Calculated properties

According to DFT (r2SCAN), H_{i} in MoN3TiV in R3 has a binding energy for single-H insertion of -0.99 eV, a lattice volume expansion due to a single hydrogen interstitial of 2.3 Å^3 and a Δμ_tot of the cell upon incorporation of a single H atom of 0.00 μ_B. At the DFT (r2SCAN) level, H_{i} in As2HfMg in R-3m shows a binding energy for single-H insertion of -0.87 eV and a lattice volume expansion due to a single hydrogen interstitial of 1.2 Å^3. At the DFT (r2SCAN) level, H_{i} in MoN3NbTi in R3c shows a binding energy for single-H insertion of -1.59 eV, a lattice volume expansion due to a single hydrogen interstitial of 2.7 Å^3 and a Δμ_tot of the cell upon incorporation of a single H atom of 0.00 μ_B. According to DFT (r2SCAN), interstitial H in CoNiBeSi in P21 has a binding energy for single-H insertion of -0.34 eV, a lattice volume expansion due to a single hydrogen interstitial of 2.6 Å^3 and a Δμ_tot of the cell upon incorporation of a single H atom of -0.34 μ_B. According to DFT (PBEsol), H_{i} in Au3Lu3Sb4 in I-43d has a binding energy for single-H insertion of -1.15 eV, a lattice volume expansion due to a single hydrogen interstitial of 6.1 Å^3 and a Δμ_tot of the cell upon incorporation of a single H atom of 0.00 μ_B. According to DFT (r2SCAN), H_{i} in AlGa2Ni2 in P-3m1 has a binding energy for single-H insertion of -0.67 eV, a lattice volume expansion due to a single hydrogen interstitial of 2.7 Å^3 and a Δμ_tot of the cell upon incorporation of a single H atom of 0.00 μ_B. According to DFT (r2SCAN), H_{i} in Fe2GeMn in Cmcm has a binding energy for single-H insertion of 0.00 eV, a lattice volume expansion due to a single hydrogen interstitial of -0.3 Å^3, a Δμ_tot of the cell upon incorporation of a single H atom of -1.08 μ_B and a drop in the cell's total magnetization with one H atom added of 1.08 μ_B. At the DFT (r2SCAN) level, interstitial H in Ti8Fe8Co15 in F-43m shows a binding energy for single-H insertion of 0.32 eV, a lattice volume expansion due to a single hydrogen interstitial of 1.8 Å^3, a Δμ_tot of the cell upon incorporation of a single H atom of 0.79 μ_B and a drop in the cell's total magnetization with one H atom added of -0.79 μ_B. According to DFT (r2SCAN), H_{i} in HfIn4Lu15N20 in R3m has a binding energy for single-H insertion of -1.12 eV, a lattice volume expansion due to a single hydrogen interstitial of 4.3 Å^3 and a Δμ_tot of the cell upon incorporation of a single H atom of 0.00 μ_B. According to DFT (r2SCAN), H_{i} in C2TaV in R-3m has a binding energy for single-H insertion of -1.34 eV, a lattice volume expansion due to a single hydrogen interstitial of 3.5 Å^3 and a Δμ_tot of the cell upon incorporation of a single H atom of 0.28 μ_B. According to r2SCAN+rVV10, interstitial H in Y8Bi7Te9 in Pmm2 has a binding energy for single-H insertion of -0.73 eV, a lattice volume expansion due to a single hydrogen interstitial of 5.4 Å^3 and a Δμ_tot of the cell upon incorporation of a single H atom of 0.00 μ_B. According to DFT (r2SCAN), H_{i} in In3Ir in Cmcm has a binding energy for single-H insertion of -0.29 eV, a lattice volume expansion due to a single hydrogen interstitial of 6.1 Å^3 and a Δμ_tot of the cell upon incorporation of a single H atom of 0.00 μ_B. According to BEEF-vdW, H_{i} in La7Pd3 in P63mc has a binding energy for single-H insertion of 0.65 eV, a lattice volume expansion due to a single hydrogen interstitial of 6.3 Å^3 and a Δμ_tot of the cell upon incorporation of a single H atom of 0.00 μ_B. At the r2SCAN+rVV10 level, interstitial H in Sc4MgSb4Te in Immm shows a binding energy for single-H insertion of -0.82 eV, a lattice volume expansion due to a single hydrogen interstitial of 1.8 Å^3 and a Δμ_tot of the cell upon incorporation of a single H atom of 0.00 μ_B. According to DFT (r2SCAN), interstitial H in CaPd9Hg2 in I4/mmm has a binding energy for single-H insertion of 0.55 eV, a lattice volume expansion due to a single hydrogen interstitial of 2.4 Å^3 and a Δμ_tot of the cell upon incorporation of a single H atom of 0.00 μ_B. At the DFT (r2SCAN) level, H_{i} in L12 Fe3Ge shows a binding energy for single-H insertion of -0.12 eV, a lattice volume expansion due to a single hydrogen interstitial of 2.9 Å^3, a Δμ_tot of the cell upon incorporation of a single H atom of 0.46 μ_B and a drop in the cell's total magnetization with one H atom added of -0.46 μ_B. According to DFT (r2SCAN), H_{i} in C8Nb3Sc6 in P-31m has a binding energy for single-H insertion of 1.42 eV, a lattice volume expansion due to a single hydrogen interstitial of -1.6 Å^3 and a Δμ_tot of the cell upon incorporation of a single H atom of -0.85 μ_B. At the DFT (r2SCAN) level, H_{i} in Al8OsRe7Si8 in I4mm shows a binding energy for single-H insertion of -1.56 eV, a lattice volume expansion due to a single hydrogen interstitial of 4.9 Å^3 and a Δμ_tot of the cell upon incorporation of a single H atom of 0.00 μ_B. At the DFT (r2SCAN) level, interstitial H in Ni2BeB3 in Cmcm shows a binding energy for single-H insertion of -1.25 eV, a lattice volume expansion due to a single hydrogen interstitial of 5.1 Å^3 and a Δμ_tot of the cell upon incorporation of a single H atom of 0.00 μ_B. According to DFT (r2SCAN), H_{i} in NiPdY3 in Pnnm has a binding energy for single-H insertion of 1.08 eV, a lattice volume expansion due to a single hydrogen interstitial of 4.0 Å^3 and a Δμ_tot of the cell upon incorporation of a single H atom of -0.90 μ_B. At the DFT (r2SCAN) level, interstitial H in LuGa3 in P63/mmc shows a binding energy for single-H insertion of -0.68 eV, a lattice volume expansion due to a single hydrogen interstitial of 2.7 Å^3 and a Δμ_tot of the cell upon incorporation of a single H atom of 0.00 μ_B. According to DFT (r2SCAN), H_{i} in Nd3Pt2 in R-3 (remark: 4f moments left out) has a binding energy for single-H insertion of 0.95 eV, a lattice volume expansion due to a single hydrogen interstitial of -2.7 Å^3 and a Δμ_tot of the cell upon incorporation of a single H atom of 0.00 μ_B. According to DFT (r2SCAN), H_{i} in Al4In2O9 in P-3c1 (remark: may include the filling of a band) has a binding energy for single-H insertion of -2.67 eV. At the DFT (r2SCAN) level, H_{i} in Ge2Mo3Si4 in P4/nmm shows a binding energy for single-H insertion of -0.67 eV, a lattice volume expansion due to a single hydrogen interstitial of 2.6 Å^3 and a Δμ_tot of the cell upon incorporation of a single H atom of 0.00 μ_B.